Computed values

amorphous Ta0.9Si0.1O2.45/4H-SiC; r2SCAN meta-GGA (remark: a learned potential made the glass); dielectric film density: 6.318 g/cm^3; ε∞ of the gate dielectric: 3.670